Calculated properties

uncovered (111) face of copper, surface Cu atom (bonded to 9 Cu, and to O of the adsorbate; 0.1 Å above the adsorbate-free surface's top heavy atom; one of 3 alike) beside intact adsorbed Ti(OiPr)4, coverage 0.67 per nm² by RPBE ΔSCF on r2SCAN+rVV10 geometries (remark: its lab check passed, but had no case like this) -> BE(Cu 2p3/2) relative to the Fermi edge with single-line experimental calibration 932.54 eV, ΔEB(Cu 2p3/2) relative to the substrate line -0.27 eV